Calculated properties

| compound | symmetry | case | method | cell volume per atom [Å3/atom] |
|---|---|---|---|---|
| SiGe5N8 | Pm | -2% biaxial strain in the (010) plane | PET-OMAD-S+D3(BJ) (machine-learned potential) | 12 |
| Cu2Ge2La | I4/mmm | - | PBEsol | 18 |